Simulation summary

(0001) surface of β-Si₃N₄ covered with NH₂ (6.0 nm⁻²) and NH (6.0 nm⁻²), reaction N-H* + Cu(hfac)(vtms) → N-Cu(vtms)* + Hhfac (first ligand exchange; vtms = vinyltrimethylsilane), 1.50 nm² surface cell by r2SCAN+rVV10 -> length of the new copper–nitrogen bond in the reaction product 1.81 Å